{"compound": "H interstitial near the amorphous Al₂O₃/amorphous InGa₃Zn₂O₈ interface", "system": "4.0 Å into the amorphous InGa3Zn2O8 from interface 1, bonded to 1 O at charge +1, bonded to 1 Ga + 1 Zn at charge -1", "method": "TASK", "remark": "one site in one model; shallow levels aren't counted; includes a wider rearrangement of the stack", "stable charge with the Fermi level at the VBM of amorphous InGa3Zn2O8 [e]": 1, "stable charge with the Fermi level at the CBM of amorphous InGa3Zn2O8 [e]": -1}
{"compound": "O vacancy with added H near the amorphous HfO₂/amorphous InGa₃Zn₂O₈ interface", "system": "1.4 Å into the amorphous InGa3Zn2O8 from interface 1", "method": "HISS", "remark": "one site in one model; shallow levels aren't counted; the passivant doesn't stay bonded at the defect; includes a wider rearrangement of the stack; its depth differs with its charge", "stable charge with the Fermi level at the VBM of amorphous InGa3Zn2O8 [e]": 3, "stable charge with the Fermi level at the CBM of amorphous InGa3Zn2O8 [e]": 1}